Calculated properties

According to PBEsol on HSE06 geometries, the Ge_Al-C_N complex in wurtzite AlN [P6_3mc, no. 186] (q = +1, S = 1/2, approximate Cs symmetry) has a total aluminum spin population of 0.11 electrons, a total carbon spin population of 0.51 electrons, a total germanium spin population of 0.00 electrons and a total nitrogen spin population of 0.38 electrons.

According to DD-PBE0 on HSE06 geometries, Ga on Al's site next to N on O's site in α-Al2O3 [R-3c] (charge +2, spin 1/2, about C1 symmetry) has a total aluminum spin population of 0.02 electrons, a total gallium spin population of 0.00 electrons, a total nitrogen spin population of 0.75 electrons and a total oxygen spin population of 0.23 electrons.

At the PBEsol on HSE06 geometries level, Al on Si's site next to Hf on Si's site in β-Si3N4 [P63/m] (charge 0, spin 1/2, about Cs symmetry) shows a total aluminum spin population of 0.00 electrons, a total hafnium spin population of 0.00 electrons, a total nitrogen spin population of 0.99 electrons and a total silicon spin population of 0.01 electrons.

At the r²SCAN on HSE06 geometries level, Al on Mg's site next to a vacancy of Mg in MgO [Fm-3m] (charge 0, spin 1/2, about Cs symmetry) (remark: HSE06, which gave the structure, may spread the hole too far; its structure isn't quite that of the measured centre) shows a total aluminum spin population of 0.00 electrons, a total magnesium spin population of -0.02 electrons and a total oxygen spin population of 1.02 electrons.